Simulation summary

According to LAK on r²SCAN geometries, an O atom (bonded to 1 In and 3 Zn at 1.91 to 2.16 Å) in In-Zn-O in the amorphous phase (In:Zn at. ratio 1:5) (pristine structure from quench run 6) (remark: such values missed their lab check; a learned potential made the glass) has an oxygen-17 quadrupolar coupling C_Q of -0.69 MHz.
According to HSE06 on r²SCAN geometries, an O atom (bonded to 1 In and 2 Ga; 2.42 Å from the defect) at an O vacancy with one H 4.3 Å away (charge +1; as H on metal; the missing O was bonded to 1 In and 2 Ga; the metals nearest to the vacant site are Ga at 1.9 Å, In at 2.0 Å, Ga at 2.3 Å, In at 2.9 Å and Ga at 3.5 Å) in In-Ga-O in the amorphous phase (In:Ga at. ratio 1:2) (remark: such values missed their lab check; a learned potential made the glass) has an oxygen-17 quadrupolar coupling C_Q of 6.01 MHz.
At the LAK on r²SCAN geometries level, an O atom (bonded to 1 In and 2 Ga at 1.82 to 2.39 Å) in In-Ga-O in the amorphous phase (In:Ga at. ratio 1:5) (pristine structure from quench run 5) (remark: such values missed their lab check; a learned potential made the glass) shows an oxygen-17 quadrupolar coupling C_Q of 4.80 MHz.
At the DFT-r2SCAN level, an O atom (bonded to 2 Ga and 1 Zn; 3.82 Å from the defect) at interstitial H (charge -1; as a hydroxyl; nearest metals Ga at 2.3 Å, Ga at 2.5 Å, Ga at 2.6 Å, Zn at 2.7 Å and Ga at 2.9 Å) in Ga-Zn-O in the amorphous phase (Ga:Zn at. ratio 5:1) (remark: such values missed their lab check; a learned potential made the glass; metals trap two of the electrons) shows an oxygen-17 quadrupolar coupling C_Q of 4.93 MHz and an EFG tensor asymmetry of 0.58.
At the LAK on r²SCAN geometries level, an O atom (bonded to 2 In and 1 Ga; 3.71 Å from the defect) at an O vacancy (charge 0; the missing O was bonded to 2 In and 1 Ga; nearest metals In at 1.6 Å, Ga at 1.7 Å, In at 2.2 Å, In at 3.1 Å and Zn at 3.5 Å) in a-In–Ga–Zn–O with cation ratio In:Ga:Zn = 3:1:1 (remark: such values missed their lab check; a learned potential made the glass) shows an oxygen-17 quadrupolar coupling C_Q of 4.61 MHz.
At the LAK on r²SCAN geometries level, an O atom (bonded to 2 In and 1 Ga; 2.50 Å from the defect) at an O vacancy (charge +2; the missing O was bonded to 4 In; nearest metals In at 2.2 Å, In at 2.3 Å, In at 2.3 Å, In at 2.5 Å and In at 3.6 Å) in In-Ga-O in the amorphous phase (In:Ga at. ratio 2:1) (remark: such values missed their lab check; a learned potential made the glass) shows an oxygen-17 quadrupolar coupling C_Q of 4.30 MHz.
At the HSE06 on r²SCAN geometries level, an O atom (bonded to 3 Ga; 3.82 Å from the defect) at an O vacancy (charge 0; the missing O was bonded to 1 In and 2 Ga; nearest metals Ga at 1.3 Å, In at 1.9 Å, Ga at 2.0 Å, Zn at 3.3 Å and Ga at 3.4 Å) in a-In–Ga–Zn–O with cation ratio In:Ga:Zn = 1:4:1 (remark: such values missed their lab check; a learned potential made the glass) shows an oxygen-17 quadrupolar coupling C_Q of 4.97 MHz.
According to DFT-r2SCAN, an O atom (bonded to 2 In and 2 Zn; 3.76 Å from the defect) at an O vacancy holding two H (charge +2; as one H on metal and a hydroxyl; the missing O was bonded to 3 In; nearest metals In at 2.0 Å, In at 2.1 Å, In at 2.3 Å, Zn at 3.4 Å and In at 3.6 Å) in In-Zn-O in the amorphous phase (In:Zn at. ratio 5:1) (remark: such values missed their lab check; a learned potential made the glass) has an oxygen-17 quadrupolar coupling C_Q of 1.33 MHz and an EFG tensor asymmetry of 0.84.
According to DFT-r2SCAN, an O atom (bonded to 3 Ga; 1.62 Å from the defect) at interstitial H (charge +1; as a hydroxyl; nearest metals Ga at 2.4 Å, Ga at 2.4 Å, Ga at 2.6 Å, Ga at 2.7 Å and Ga at 3.4 Å) in non-crystalline Ga2O3 (remark: such values missed their lab check; a learned potential made the glass) has an oxygen-17 quadrupolar coupling C_Q of -4.10 MHz and an EFG tensor asymmetry of 0.84.
According to DFT-r2SCAN, an O atom (bonded to 2 In, 1 Ga and 1 Zn; to 1 In, 1 Ga and 1 Zn without the defect; 3.05 Å from the defect) at an O vacancy holding one H (charge -1; as H on metal; the missing O was bonded to 2 In and 1 Ga; nearest metals Zn at 1.6 Å, Ga at 1.7 Å, In at 2.3 Å, In at 2.5 Å and In at 3.7 Å) in a-In–Ga–Zn–O with cation ratio In:Ga:Zn = 1:2:1 (remark: such values missed their lab check; a learned potential made the glass; metals trap two of the electrons, and in HSE06 such forms are almost never as stable as charge +1) has an oxygen-17 quadrupolar coupling C_Q of 2.67 MHz and an EFG tensor asymmetry of 0.88.
According to DFT-r2SCAN, an O atom (neighbours Ga at 1.80 Å (which has 4 O), In at 2.09 Å (5 O), In at 2.15 Å (5 O); 3.24 Å from the defect) at an O vacancy (charge +2; the missing O was bonded to 2 Ga and 1 Zn; nearest metals Ga at 1.7 Å, Ga at 2.3 Å, Zn at 2.5 Å, Ga at 3.4 Å and Zn at 3.7 Å) in amorphous In-Ga-Zn oxide (In:Ga:Zn = 2:3:1) (remark: such values missed their lab check; a learned potential made the glass; includes a lasting rearrangement of the glass) has an oxygen-17 quadrupolar coupling C_Q of 5.14 MHz and an EFG tensor asymmetry of 0.73.
According to LAK on r²SCAN geometries, an O atom (bonded to 1 In and 2 Ga; 3.63 Å from the defect) at interstitial H (charge -1; as a hydroxyl; nearest metals Ga at 2.3 Å, Ga at 2.4 Å, In at 2.8 Å, In at 3.0 Å and In at 3.1 Å) in In-Ga-O in the amorphous phase (In:Ga at. ratio 3:1) (remark: such values missed their lab check; a learned potential made the glass; it may ionize in a larger cell; metals trap two of the electrons, and in HSE06 such forms are almost never as stable as charge +1) has an oxygen-17 quadrupolar coupling C_Q of 4.87 MHz.